Calculated properties

low-density a-InGaZnO4 (ρ = 5.53 g/cm³), Ga atom (bonded to 4 O at 1.79 to 1.92 Å), defect-free, quenched sample 8
functional: HSE06 on r2SCAN geometries
remark: such values missed their lab check; a learned potential made the glass
⁷¹Ga C_Q: 27.2 MHz